- NH3 adsorbate on Ru(0001) predosed with 1.3 cod per square nanometre, 1.59 nm² cell, cod: 1,5-cyclooctadiene: optB88-vdW//rev-vdW-DF2 (remark: the same calculation in rev-vdW-DF2 missed its lab check on clean surfaces; the clean surface's cell may differ in width) adsorption energy difference from the bare surface (positive if weaker) 0.21 eV
- CH3CH2OH on Mo(110) at an initial Cp coverage of 2.3 nm⁻², supercell area of 1.75 nm²: optB88-vdW//rev-vdW-DF2 (remark: the same calculation in rev-vdW-DF2 missed its lab check on clean surfaces; the clean surface's cell may differ in width) adsorption energy difference from the bare surface (positive if weaker) 0.08 eV
- AlH(CH3)2 adsorbed on Al-terminated RuAl(100) precovered with 1.9 dmbd per nm², 1.61 nm² cell, dmbd: 2,3-dimethylbutadiene: rev-vdW-DF2 (remark: this method missed its lab check on clean surfaces; the clean surface's cell may differ in width) adsorption energy difference from the bare surface (positive if weaker) 0.22 eV
- adsorbed SiCl4 on the Si-terminated (111) surface of C54-phase TiSi2 at a C6H6 precoverage of 1.7 nm⁻², supercell area of 1.82 nm²: r2SCAN+rVV10//rev-vdW-DF2 (remark: the same calculation in rev-vdW-DF2 missed its lab check on clean surfaces; the clean surface's cell may differ in width) adsorption energy difference from the bare surface (positive if weaker) -0.09 eV
- HCl adsorbed on Ru/Si-terminated CsCl-type RuSi(110) precovered with 6.2 P per nm², 0.97 nm² cell: RPBE//rev-vdW-DF2 (remark: the same calculation in rev-vdW-DF2 missed its lab check on clean surfaces; it binds differently on the clean surface) adsorption energy difference from the bare surface (positive if weaker) -0.09 eV
- NO adsorbed on Rh(111) precovered with 1.9 (EtCp) per nm², 1.57 nm² cell: r2SCAN+rVV10//rev-vdW-DF2 (remark: the same calculation in rev-vdW-DF2 missed its lab check on clean surfaces; the slab's lower magnetic state isn't used; the clean surface's cell may differ in width) adsorption energy difference from the bare surface (positive if weaker) -0.13 eV
- CH3CH(CH3)OH adsorbed on Ir(111) precovered with 3.1 acac per nm², 1.61 nm² cell, acac: acetylacetonate: r2SCAN+rVV10//rev-vdW-DF2 (remark: the same calculation in rev-vdW-DF2 missed its lab check on clean surfaces; the layer has a lower arrangement that the search missed; the search may have missed a lower arrangement of the layer; the clean surface's cell may differ in width; it binds differently on the clean surface) adsorption energy difference from the bare surface (positive if weaker) 0.29 eV
- TiI4 adsorbed on I-precovered (6.4 nm⁻²) Al-terminated Al3Ti(110), supercell area of 1.4 nm²: rev-vdW-DF2 (remark: this method missed its lab check on clean surfaces; the layer has a lower arrangement that the search missed; it binds differently on the clean surface) adsorption energy difference from the bare surface (positive if weaker) 1.84 eV
- AlH(CH3) adsorbed on Al-terminated θ-CuAl2(001) precovered with 1.1 iPr-amd per nm², 1.83 nm² cell, iPr-amd: N,N'-diisopropylacetamidinate: r2SCAN+rVV10//rev-vdW-DF2 (remark: the same calculation in rev-vdW-DF2 missed its lab check on clean surfaces; the clean surface's cell may differ in width) adsorption energy difference from the bare surface (positive if weaker) -0.01 eV
- Co(tmeda)Cl2 adsorbed on Si-terminated CoSi2(111) precovered with 2.7 N(CH3)2 per nm², 1.49 nm² cell, tmeda: tetramethylethylenediamine: r2SCAN+rVV10//rev-vdW-DF2 (remark: the same calculation in rev-vdW-DF2 missed its lab check on clean surfaces; a bond is so stretched that an adsorbate may be little more than its pieces; includes a transfer of charge that depends on the cell, and is probably overstated; an adsorbed state may be short-lived; it binds differently on the clean surface) adsorption energy difference from the bare surface (positive if weaker) 0.68 eV
- MoOCl4 adsorbed at 6.5 CH3 nm⁻² precoverage on the Si-terminated tetragonal MoSi2(112) surface, supercell area of 1.24 nm²: RPBE//rev-vdW-DF2 (remark: the same calculation in rev-vdW-DF2 missed its lab check on clean surfaces; the surface itself rearranges; the layer rearranges into a higher form than its reference, and a lower one may exist; an adsorbed state may be short-lived; it may split as it lands; the layer has a lower arrangement that the search missed; may include a further rebuilding of the surface) adsorption energy difference from the bare surface (positive if weaker) 3.21 eV
- SiH3SiH2SiH2 adsorbed on I-precovered (5.9 nm⁻²) Si-terminated Mo3Si(110), supercell area of 1.35 nm²: r2SCAN+rVV10//rev-vdW-DF2 (remark: the same calculation in rev-vdW-DF2 missed its lab check on clean surfaces; an adsorbate has partly split) adsorption energy difference from the bare surface (positive if weaker) 2.42 eV
- TaF5 on CH3-covered, Si-terminated TaSi2(10-12) (CH3 coverage 6.5 nm⁻²), supercell area of 1.53 nm²: rev-vdW-DF2 (remark: this method missed its lab check on clean surfaces; the surface itself rearranges; it binds differently on the clean surface) adsorption energy difference from the bare surface (positive if weaker) 0.28 eV
- AlH3(N(CH3)3) adsorbed on Al/Ni-terminated NiAl(110) precovered with 1.2 iPr-dad per nm², 1.64 nm² cell, iPr-dad: 1,4-diisopropyl-1,4-diazabutadiene: r2SCAN+rVV10//rev-vdW-DF2 (remark: the same calculation in rev-vdW-DF2 missed its lab check on clean surfaces; the clean surface's cell may differ in width) adsorption energy difference from the bare surface (positive if weaker) 0.09 eV
- Al(C2H5)3 adsorbed on I-precovered (5.0 nm⁻²) Al-terminated Al3Ta(110), supercell area of 1.4 nm²: r2SCAN+rVV10//rev-vdW-DF2 (remark: the same calculation in rev-vdW-DF2 missed its lab check on clean surfaces; an adsorbed state may be short-lived; it may split as it lands; it binds differently on the clean surface) adsorption energy difference from the bare surface (positive if weaker) 0.90 eV
- atomic Al adsorbed on Al/Sc-terminated Al3Sc(111) precovered with 15.3 Al per nm², supercell area of 2.03 nm²: RPBE//rev-vdW-DF2 (remark: the same calculation in rev-vdW-DF2 missed its lab check on clean surfaces; an adsorbed state may be short-lived; the clean surface's cell may differ in width) adsorption energy difference from the bare surface (positive if weaker) 0.44 eV